Computed values

Calculations on Al_i in Si (charge +2, spin 1/2, about Td symmetry, nucleus: Si with 4 Si at 2.35 to 2.36 Å, 4.85 Å from the atom with the most spin, mean of 4 alike) with r2SCAN on HSE06 geometries yield a net spin on the atom (in its Voronoi cell) of 0.053 electrons.